DFT results

Within r2SCAN+rVV10//rev-vdW-DF2, OH on the (111) surface of iridium precovered with 7.8 CH species per nm² (slab cell with a surface area of 1.03 nm²) (remark: the same calculation in rev-vdW-DF2 missed its lab check on clean surfaces) is found to have an E_f (vs. H₂O(g), H₂(g)) of 0.14 eV and a ΔΔE_ads vs. clean surface (positive = weaker binding) of 0.04 eV.